Simulation summary

## Sr3ScCrO6 (R-3c)
rigid-ion Morse (force field) results
remark: not the ground state
bulk modulus B: 99 GPa

## YAu8Al4 (P-1), neutral aluminum vacancy, supercell of 26 atoms
DFT-r2SCAN results
electronic density of states near the Fermi level (within about 0.4 eV): 0.354 states/eV per atom

## MgZr2As2 (P4/mbm), (100) surface, 14.6 Å film
SG4 results
E_vac − E_F: 3.94 eV

## Li4MgCdCo2N4 (Pm)
DFT-HSE06 results
remark: not the ground state
net magnetization: 0.50 μB per atom

## Hf2S3 (R-3)
r2SCAN+SOC results
electronic density of states near the Fermi level (within about 0.2 eV): 0.352 states/eV per atom

## Cs2RbTaS2Se2 (Fmm2)
DFT (LDA) results
V/N: 34.0 Å³/atom

## MnFe6Al5, slab model of the (010) surface, ~12 Å thick ({110} of the parent cubic lattice)
DFT-PBEsol results
net magnetization: 0.55 μB per atom

## Pd2Te3 (R-3), neutral N interstitial, 40-atom cell, Pd-rich
PET-MAD-S 1.6 (machine-learned potential) results
ΔE_f: 2.80 eV